Calculated properties

[PBEsol] InGaTe2 in I4/mcm: atomic volume = 28 Å3/atom